Simulation summary

orthorhombic potassium sodium lutetium oxide K$_{3}$Na$_{2}$Lu$_{7}$O$_{13}$ [Pmn2$_{1}$, No. 31], compare: mixture / RPBE / volume in RPBE 15.28 Å³ per atom / formation energy in RPBE -2.708 eV per atom
orthorhombic lithium cobalt oxide Li$_{4}$CoO$_{4}$ [Cmcm, No. 63], compare: mixture / RPBE / volume in RPBE 10.40 Å³ per atom / formation energy in RPBE -1.481 eV per atom / largest moment on an atom in RPBE 2.85 μB